Simulation summary

When V(Al)× (next to 1 As and 3 P) in In₂Al₂P₃As in Cm, No. 8 (32-atom cell) is calculated with r²SCAN, the mean outward relaxation of the nearest neighbours around the defect is -0.574 Å and the maximum atomic displacement in the host lattice is 2.166 Å.
When V(Ca)× in Ca₂Zn₇Ga in P4̄m2, No. 115 (30-atom cell) is calculated with r²SCAN, the mean outward relaxation of the nearest neighbours around the defect is -0.010 Å and the maximum atomic displacement in the host lattice is 0.131 Å.
We ran r²SCAN on V(S)× in BeCdSSe in P3m1, No. 156 (36-atom cell) and found that its mean outward relaxation of the nearest neighbours around the defect is 0.111 Å and its maximum atomic displacement in the host lattice is 1.161 Å.
We ran r²SCAN+D3(BJ) on Se(Te)× (site 5 of 6) in BiSb₅Se₃Te₆ in P3m1, No. 156 (45-atom cell) and found that its mean outward relaxation of the nearest neighbours around the defect is -0.071 Å and its maximum atomic displacement in the host lattice is 0.074 Å.
We ran r²SCAN+D3(BJ) on S(Se)× (next to 3 Mo) in WMo₃S₄Se₄ in P6̄m2, No. 187 (36-atom cell) and found that its mean outward relaxation of the nearest neighbours around the defect is -0.035 Å and its maximum atomic displacement in the host lattice is 0.036 Å.
When V(Y)× (next to 2 P and 3 S) in Y₈P₃S₄ in C2/m, No. 12 (30-atom cell) is calculated with r²SCAN, the mean outward relaxation of the nearest neighbours around the defect is 0.025 Å and the maximum atomic displacement in the host lattice is 0.074 Å.
We ran r²SCAN on a neutral K vacancy (site 2 of 2) in K2CaSnO4 in P2/m (32-atom cell) and found that its mean outward relaxation of the nearest neighbours around the defect is 0.043 Å and its maximum atomic displacement in the host lattice is 0.243 Å.
When V(Y)× in YIn₃Te₄ in R3̄m, No. 166 (32-atom cell) is calculated with r²SCAN, the mean outward relaxation of the nearest neighbours around the defect is 0.099 Å and the maximum atomic displacement in the host lattice is 0.450 Å.